First-principles data

formula & case & functional & remark & result \\
\hline
the reaction CH3N* → CH2N* + H* on Si-terminated C54-TiSi2(111) & - & rev-vdW-DF2 & - & d$_{TS}$(C-H), breaking bond 1.67 Å; absolute value of the transition-state imaginary frequency, frozen slab 891 1/cm; net Bader charge of the adsorbate at the transition state -1.68 e; zero-point energy contribution to the forward activation barrier -0.15 eV \\
gas-phase reaction SiH3(NiPr2) + NH3 → SiH2(NH2)(NiPr2) + H2 & - & transition-state theory on CCSD(T)//PBE0-D3(BJ) & not checked against measurements; the barrier from the reactants' complex may be much higher & base-10 logarithm of the per-molecule reaction rate in s⁻¹ at 200 °C and p(co-reactant) = 100 Pa -16.2; base-10 logarithm of the per-molecule reaction rate in s⁻¹ at 300 °C and p(co-reactant) = 100 Pa -13.1; base-10 logarithm of the per-molecule reaction rate in s⁻¹ at 400 °C and p(co-reactant) = 100 Pa -10.8 \\
the aqueous conversion of [Sb(NH2OH)(OH)3] (seesaw, singlet, ligand bound by 1 amine N, protonated at O on N) to [Sb(NH2O)(OH)2] (trigonal pyramidal, singlet, ligand bound by 1 O on N) & balanced by liquid water; ligand, in any protonation state: hydroxylamine & r2SCAN-D4/SMD//B3LYP-D4 with no outer waters & not checked against measurements & standard free energy change ΔG° at 25 °C 3.7 kJ/mol \\
the reaction CH3N(CH)CH3* → CH3N(C)CH3* + H* on Rh(111) & - & rev-vdW-DF2 & - & d$_{TS}$(C-H), breaking bond 1.34 Å; absolute value of the transition-state imaginary frequency, frozen slab 247 1/cm; net Bader charge of the adsorbate at the transition state -0.07 e; zero-point energy contribution to the forward activation barrier -0.13 eV \\